Simulation summary

| Compound | System | Theory | Remark | Result |
|---|---|---|---|---|
| HCOOH* dissociation to HCOO* + H* on PF3/Rh(111) with 3.0 PF3 species/nm² | supercell area of 1.01 nm² | RPBE//rev-vdW-DF2 | any barrier to entering the layer is left out | TS energy vs. gas-phase reactant 0.52 eV |
| the reaction Ru(tmm)(CO)3* → Ru(CH2C(CH)CH2)(CO)3* + H* on Ru(10-15) precovered with 8.9 CO per nm² | 1.69 nm² cell, tmm: trimethylenemethane | r²SCAN+rVV10//rev-vdW-DF2 | the same calculation in rev-vdW-DF2 missed its lab check on clean surfaces' barriers | TS energy vs. gas-phase reactant -2.54 eV; transition-state energy relative to that on the clean surface, both referenced to the gas phase 2.16 eV |